DFT results

Crystal  System  Method  Lowest optical phonon frequency at Γ (imaginary shown as negative) [cm⁻¹]
L10 PtZn  -2% (001) biaxial strain  DFT (PBE)  143.6